With r2SCAN+rVV10, we obtain for CaBiIn₂Te₄ [P2/m, monoclinic] an E_f of -0.67 eV/atom. Calculations on C₂₄H₃₂N₁₀NiO₁₀ [P-1, triclinic] with r2SCAN+rVV10 yield an E_f of -0.38 eV/atom. Calculations on La₄Sb₃S [P2/c, monoclinic] with r2SCAN+rVV10 yield an E_f of -1.73 eV/atom. With r²SCAN, we obtain for Mg₃Ag₅Sn [P6₃/mcm, hexagonal] an E_f of -0.08 eV/atom. Calculations on GeSi7 [P-43m] with r²SCAN yield an E_f of 0.00 eV/atom. With r2SCAN+U, we obtain for NaV₂Cl₆ [C2/m, monoclinic] an E_f of -1.67 eV/atom. Calculations on beta-KCeF₄ with r2SCAN+U yield an E_f of -4.01 eV/atom. With r2SCAN+U, we obtain for Bi₂FeF₁₁ [Ibam, orthorhombic] an E_f of -2.21 eV/atom. Calculations on BaMnH₂Cl₈ [C2/m, monoclinic] with r2SCAN+U+rVV10 yield an E_f of -1.29 eV/atom. Calculations on NiPd(BO₃)₂ [R-3, rhombohedral] with r2SCAN+U yield an E_f of -1.77 eV/atom. Calculations on Rb₂MnI₆ [Fm-3m, cubic] with r2SCAN+U+rVV10 yield an E_f of -0.99 eV/atom. Calculations on Rb₃CeY₂O₆ [C2/m, monoclinic] with r2SCAN+U yield an E_f of -2.99 eV/atom. Calculations on Mg14CuSb [P-6m2] with r²SCAN yield an E_f of -0.01 eV/atom. Calculations on Co₂RhIr [P4mm, tetragonal] with r²SCAN yield an E_f of 0.05 eV/atom. With r²SCAN, we obtain for ScPt₃Ga₃ [R-3, rhombohedral] an E_f of -0.89 eV/atom. With r²SCAN, we obtain for Ag₃ZnGa₇ [C2/m, monoclinic] an E_f of 0.11 eV/atom. Calculations on Pd₂CuGa [P4/mmm, tetragonal] with r²SCAN yield an E_f of -0.48 eV/atom. With r²SCAN, we obtain for Sc₂CoGa [Fm-3m, cubic] an E_f of -0.51 eV/atom. With r²SCAN, we obtain for Nb₃Co₃Ir₂ [Pmmm, orthorhombic] an E_f of -0.26 eV/atom. Calculations on Sc₂Cr₂Ge₂C [I4/mmm, tetragonal] with r²SCAN yield an E_f of -0.56 eV/atom. With r2SCAN+U, we obtain for Sr2Ti2O5 [Cmmm] an E_f of -3.16 eV/atom. With r²SCAN, we obtain for NbMo [Cmmm, orthorhombic] an E_f of -0.08 eV/atom. Calculations on RbCdScSe₃ [P2₁/m, monoclinic] with r2SCAN+rVV10 yield an E_f of -1.45 eV/atom. With r2SCAN+U, we obtain for Ba₂Fe₁₁Ge₂O₂₂ [P-3m1, trigonal] an E_f of -1.93 eV/atom.